Simulation summary

Calculations on the reaction Si-O + HF → Si-F + H-O of one molecule with one Si-O bond in Si28B6P4O75 model of BPSG with three B and two P for every 14 Si (lowest found in a search over such bonds) with PBE0-D3(BJ) on r2SCAN+rVV10 geometries (remark: the same calculation in r2SCAN+rVV10 missed its lab check on reaction energies; the glass is a bond-switching model) yield a ΔE_r with respect to the isolated gas molecule and the empty glass host (exothermic if < 0) of -0.60 eV.

With r2SCAN+rVV10 on rescaled PBEsol geometries, we obtain for Ru(10-11) surface (No. 194) (unreconstructed, terrace ending in a close pair of planes) (remark: not checked against measurements) a surface formation energy of 3.5 J m⁻².

With PBEsol with a finer k-mesh on r2SCAN+rVV10 geometries, we obtain for a metal-ferroelectric-metal stack of (001)-oriented Pca2_1 Hf0.5Zr0.5O2 and W(001) electrodes at zero bias (8 cation planes thick, ordered alloy, bcc W strained to fit the film, abrupt single-domain model, polarization counted from cubic fluorite) (remark: the same calculation in HSE06 missed its lab check; the electrode is strained by up to 5.2%) an electron Schottky barrier height with polarization pointing away from the interface of 1.18 eV, an electron SBH at the interface on the head side of the polarization vector of 1.37 eV, a hole injection barrier at the electrode from which the polarization points away of 2.85 eV and a p-type Schottky barrier with polarisation pointing towards the interface of 2.66 eV.

With a collision-limit estimate on ωB97M-V//PBE0-D3(BJ), we obtain for the gas-phase reaction Mg(dmae)2 → Mg(dmae) + dmae (dmae: 2-dimethylaminoethoxo) (remark: not checked against measurements) a log10 of the upper limit to the high-pressure-limit rate constant (s⁻¹) at 200 °C of -33.3, a log10 of the upper limit to the high-pressure-limit rate constant (s⁻¹) at 300 °C of -23.7 and a log10 of the upper limit to the high-pressure-limit rate constant (s⁻¹) at 400 °C of -17.0.